| formula | space group | method | remark | net spin moment [μB per atom] |
|---|---|---|---|---|
| MnPdAs | Pnma | r2SCAN meta-GGA | - | 1.34 |
| rhombohedral CdGaSbS | No. 160 | r²SCAN+rVV10 | - | 0.00 |
| triclinic Mn7(HPO4)4(PO4)2 | No. 2 | r²SCAN+U | the magnetic order is undecided | 0.12 |
| tetragonal SeI2 | No. 136 | optB86b-vdW | - | 0.00 |
| tetragonal Ho2Au3 intermetallic | No. 139 | r2SCAN meta-GGA | 4f moments left out | 0.00 |
| A15 V3Pd | No. 223 | r2SCAN meta-GGA | - | 0.00 |
| monoclinic Pt3Si | - | r2SCAN meta-GGA | - | 0.00 |
| trigonal HfTaFe4 intermetallic | No. 164 | r2SCAN meta-GGA | - | 1.32 |